According to r2SCAN, tetragonal CrCuFeTe4 in No. 91 has a 3d-projected electron count per Cu site in the occupied bands of 9.8, a copper 3d band centre (filled states only, Fermi level at zero) of -2.77 eV, a 3d-projected electron count per Fe site in the occupied bands of 6.6, an iron 3d band centre (filled states only, Fermi level at zero) of -2.99 eV, a 3d-projected electron count per Cr site in the occupied bands of 4.9 and a chromium 3d band centre (filled states only, Fermi level at zero) of -2.26 eV. At the r2SCAN level, tetragonal LaPd6Sn in No. 123 shows a 5d-projected electron count per La site in the occupied bands of 2.2, a lanthanum 5d band centre (filled states only, Fermi level at zero) of -2.98 eV, a 4f-projected electron count per La site in the occupied bands of 0.3, a lanthanum 4f band centre (filled states only, Fermi level at zero) of -2.54 eV, a 4d-projected electron count per Pd site in the occupied bands of 9.3 and a palladium 4d band centre (filled states only, Fermi level at zero) of -2.84 eV. At the r2SCAN+rVV10 level, orthorhombic AgBr4CsCu2 in No. 23 shows a 5p-projected electron count per Cs site in the occupied bands of 6.0, an occupied Cs 5p band centre relative to the VBM of -7.91 eV, a 4d-projected electron count per Ag site in the occupied bands of 9.9, an occupied Ag 4d band centre relative to the VBM of -2.85 eV, a 3d-projected electron count per Cu site in the occupied bands of 9.8 and an occupied Cu 3d band centre relative to the VBM of -1.21 eV. According to r2SCAN, NASICON NaO12P3Sn2 in No. 167 has a 2p-projected electron count per O site in the occupied bands of 5.1 and an occupied O 2p band centre relative to the VBM of -2.87 eV. At the r2SCAN+rVV10 level, monoclinic As2AuSb2 in No. 12 shows a 5d-projected electron count per Au site in the occupied bands of 9.5, a gold 5d band centre (filled states only, Fermi level at zero) of -4.79 eV, a 5s-projected electron count per Sb site in the occupied bands of 1.8, an antimony 5s band centre (filled states only, Fermi level at zero) of -9.13 eV, a 5p-projected electron count per Sb site in the occupied bands of 3.0 and an antimony 5p band centre (filled states only, Fermi level at zero) of -3.55 eV. According to r2SCAN, cubic IrRuScY in No. 216 has a 4d-projected electron count per Y site in the occupied bands of 2.2, an yttrium 4d band centre (filled states only, Fermi level at zero) of -2.43 eV, a 3d-projected electron count per Sc site in the occupied bands of 1.7, a scandium 3d band centre (filled states only, Fermi level at zero) of -2.03 eV, a 4d-projected electron count per Ru site in the occupied bands of 7.5 and a ruthenium 4d band centre (filled states only, Fermi level at zero) of -1.63 eV. At the r2SCAN level, hexagonal Au3Ir2Zr3 in No. 189 shows a 4d-projected electron count per Zr site in the occupied bands of 3.0, a zirconium 4d band centre (filled states only, Fermi level at zero) of -2.96 eV, a 5d-projected electron count per Ir site in the occupied bands of 8.0, an iridium 5d band centre (filled states only, Fermi level at zero) of -3.18 eV, a 5d-projected electron count per Au site in the occupied bands of 9.6 and a gold 5d band centre (filled states only, Fermi level at zero) of -4.88 eV. According to r2SCAN, hexagonal Hf3Ir2Sn3 in No. 189 has a 5p-projected electron count per Sn site in the occupied bands of 2.8 and a tin 5p band centre (filled states only, Fermi level at zero) of -3.76 eV. At the r2SCAN level, Ca2Rh5Ga2Sn in P4/mbm shows a 5s-projected electron count per Sn site in the occupied bands of 1.3, a tin 5s band centre (filled states only, Fermi level at zero) of -8.25 eV, a 5p-projected electron count per Sn site in the occupied bands of 2.7 and a tin 5p band centre (filled states only, Fermi level at zero) of -3.53 eV. According to r2SCAN, tetragonal Nb9O25V in No. 82 has a 4d-projected electron count per Nb site in the occupied bands of 2.5, an occupied Nb 4d band centre relative to the VBM of -3.69 eV, a 3d-projected electron count per V site in the occupied bands of 2.9, an occupied V 3d band centre relative to the VBM of -3.30 eV, a 2p-projected electron count per O site in the occupied bands of 4.8 and an occupied O 2p band centre relative to the VBM of -2.37 eV. At the r2SCAN level, monoclinic Cs2HPO4·2H2O in No. 14 shows a 2p-projected electron count per O site in the occupied bands of 5.1 and an occupied O 2p band centre relative to the VBM of -2.66 eV. At the r2SCAN level, monoclinic Ag3Ga9Sr in No. 12 shows a 4d-projected electron count per Ag site in the occupied bands of 9.7, a silver 4d band centre (filled states only, Fermi level at zero) of -5.63 eV, a 4s-projected electron count per Ga site in the occupied bands of 1.3, a gallium 4s band centre (filled states only, Fermi level at zero) of -5.86 eV, a 4p-projected electron count per Ga site in the occupied bands of 2.1 and a gallium 4p band centre (filled states only, Fermi level at zero) of -3.89 eV. According to r2SCAN, monoclinic BiEuNO5 in No. 8 has a 5d-projected electron count per Eu site in the occupied bands of 0.8, a europium 5d band centre (filled states only, Fermi level at zero) of -5.51 eV, a 4f-projected electron count per Eu site in the occupied bands of 6.7, a europium 4f band centre (filled states only, Fermi level at zero) of -0.41 eV, a 6s-projected electron count per Bi site in the occupied bands of 1.6 and a bismuth 6s band centre (filled states only, Fermi level at zero) of -10.54 eV. According to r2SCAN, monoclinic Cl2O16Rb4U5 in No. 14 has a 2p-projected electron count per O site in the occupied bands of 4.5, an occupied O 2p band centre relative to the VBM of -2.55 eV, a 3p-projected electron count per Cl site in the occupied bands of 5.5 and an occupied Cl 3p band centre relative to the VBM of -1.89 eV. According to r2SCAN+rVV10, triclinic C7H4O2ClF in No. 2 has a 2p-projected electron count per C site in the occupied bands of 2.6, an occupied C 2p band centre relative to the VBM of -4.82 eV, a 1s-projected electron count per H site in the occupied bands of 0.6, an occupied H 1s band centre relative to the VBM of -6.02 eV, a 2p-projected electron count per O site in the occupied bands of 4.7 and an occupied O 2p band centre relative to the VBM of -4.01 eV. According to r2SCAN, tetragonal FeHf2Zn in No. 123 has a 5d-projected electron count per Hf site in the occupied bands of 3.3, a hafnium 5d band centre (filled states only, Fermi level at zero) of -2.05 eV, a 3d-projected electron count per Fe site in the occupied bands of 6.9, an iron 3d band centre (filled states only, Fermi level at zero) of -1.65 eV, a 3d-projected electron count per Zn site in the occupied bands of 9.9 and a zinc 3d band centre (filled states only, Fermi level at zero) of -7.43 eV. At the r2SCAN level, trigonal Cu2GaO4Ru in No. 164 shows a 4d-projected electron count per Ru site in the occupied bands of 6.3, an occupied Ru 4d band centre relative to the VBM of -2.82 eV, a 2p-projected electron count per O site in the occupied bands of 5.0 and an occupied O 2p band centre relative to the VBM of -5.72 eV. According to r2SCAN+rVV10, orthorhombic CeMgRbTe3 in No. 63 has a 4p-projected electron count per Rb site in the occupied bands of 6.0, an occupied Rb 4p band centre relative to the VBM of -11.56 eV, a 5d-projected electron count per Ce site in the occupied bands of 1.8, a 4f-projected electron count per Ce site in the occupied bands of 1.3, an occupied Ce 4f band centre relative to the VBM of -0.16 eV and a 5s-projected electron count per Te site in the occupied bands of 1.8. According to r2SCAN+U+rVV10, MnBr2·2H2O in C2/m has a 3d-projected electron count per Mn site in the occupied bands of 5.2, an occupied Mn 3d band centre relative to the VBM of -2.64 eV, a 2p-projected electron count per O site in the occupied bands of 5.1, an occupied O 2p band centre relative to the VBM of -5.27 eV, a 1s-projected electron count per H site in the occupied bands of 0.4 and an occupied H 1s band centre relative to the VBM of -8.00 eV. At the r2SCAN+rVV10 level, monoclinic PaRb2Se6U2 in No. 12 shows a 4p-projected electron count per Rb site in the occupied bands of 6.0, an occupied Rb 4p band centre relative to the VBM of -12.09 eV, a 6d-projected electron count per Pa site in the occupied bands of 2.4, a 5f-projected electron count per Pa site in the occupied bands of 1.8, an occupied Pa 5f band centre relative to the VBM of -0.96 eV and a 6d-projected electron count per U site in the occupied bands of 2.0. According to r2SCAN+rVV10, Rb4CeY3Te8 in R-3m has a 4p-projected electron count per Rb site in the occupied bands of 6.0, an occupied Rb 4p band centre relative to the VBM of -11.78 eV, a 5d-projected electron count per Ce site in the occupied bands of 1.8, a 4f-projected electron count per Ce site in the occupied bands of 1.2, an occupied Ce 4f band centre relative to the VBM of -0.15 eV and a 4d-projected electron count per Y site in the occupied bands of 1.8. According to r2SCAN, Heusler LuNi2Sn has a 5d-projected electron count per Lu site in the occupied bands of 2.5, a lutetium 5d band centre (filled states only, Fermi level at zero) of -3.06 eV, a 4f-projected electron count per Lu site in the occupied bands of 14, a lutetium 4f band centre (filled states only, Fermi level at zero) of -4.47 eV, a 3d-projected electron count per Ni site in the occupied bands of 8.9 and a nickel 3d band centre (filled states only, Fermi level at zero) of -1.81 eV. At the r2SCAN+U level, hexagonal Ni3O8Zn2 in No. 186 shows a 3d-projected electron count per Zn site in the occupied bands of 9.9, an occupied Zn 3d band centre relative to the VBM of -4.79 eV, a 3d-projected electron count per Ni site in the occupied bands of 8.0, an occupied Ni 3d band centre relative to the VBM of -4.23 eV, a 2p-projected electron count per O site in the occupied bands of 5.0 and an occupied O 2p band centre relative to the VBM of -3.58 eV. At the r2SCAN level, CuBr in P63/mmc shows a 3d-projected electron count per Cu site in the occupied bands of 9.8, an occupied Cu 3d band centre relative to the VBM of -1.56 eV, a 4p-projected electron count per Br site in the occupied bands of 5.5 and an occupied Br 4p band centre relative to the VBM of -4.34 eV. At the r2SCAN level, trigonal Ba3Ga2NbO9 in No. 164 shows a 4d-projected electron count per Nb site in the occupied bands of 2.6, a niobium 4d band centre (filled states only, Fermi level at zero) of -3.42 eV, a 2p-projected electron count per O site in the occupied bands of 5.0 and an oxygen 2p band centre (filled states only, Fermi level at zero) of -1.87 eV. According to r2SCAN, orthorhombic GaSnV in No. 62 has a 5s-projected electron count per Sn site in the occupied bands of 1.4, a tin 5s band centre (filled states only, Fermi level at zero) of -7.32 eV, a 5p-projected electron count per Sn site in the occupied bands of 2.6 and a tin 5p band centre (filled states only, Fermi level at zero) of -3.06 eV. According to r2SCAN, monoclinic AuPSc4Se2 in No. 10 has a 4p-projected electron count per Se site in the occupied bands of 4.8 and a selenium 4p band centre (filled states only, Fermi level at zero) of -4.65 eV. According to r2SCAN, monoclinic Dy2K3O6Tm in No. 12 has a 3p-projected electron count per K site in the occupied bands of 6.0, an occupied K 3p band centre relative to the VBM of -12.22 eV, a 5d-projected electron count per Dy site in the occupied bands of 1.3, an occupied Dy 5d band centre relative to the VBM of -1.66 eV, a 5d-projected electron count per Tm site in the occupied bands of 1.2 and an occupied Tm 5d band centre relative to the VBM of -1.64 eV. According to r2SCAN, monoclinic Ba3Ga3In8 in No. 12 has a 5p-projected electron count per Ba site in the occupied bands of 5.9, a barium 5p band centre (filled states only, Fermi level at zero) of -13.82 eV, a 5s-projected electron count per In site in the occupied bands of 1.2, an indium 5s band centre (filled states only, Fermi level at zero) of -5.30 eV, a 5p-projected electron count per In site in the occupied bands of 2.1 and an indium 5p band centre (filled states only, Fermi level at zero) of -2.82 eV. At the r2SCAN level, trigonal NiPt2Sc3 in No. 164 shows a 3d-projected electron count per Sc site in the occupied bands of 1.8, a scandium 3d band centre (filled states only, Fermi level at zero) of -2.81 eV, a 3d-projected electron count per Ni site in the occupied bands of 8.9, a nickel 3d band centre (filled states only, Fermi level at zero) of -1.82 eV, a 5d-projected electron count per Pt site in the occupied bands of 9.0 and a platinum 5d band centre (filled states only, Fermi level at zero) of -4.01 eV. At the r2SCAN level, Ca12MgCu6 in Im-3 shows a 3d-projected electron count per Cu site in the occupied bands of 9.9 and a copper 3d band centre (filled states only, Fermi level at zero) of -3.06 eV. According to r2SCAN+rVV10, triclinic C17H15NO2 in No. 2 has a 2p-projected electron count per N site in the occupied bands of 3.2 and an occupied N 2p band centre relative to the VBM of -5.33 eV.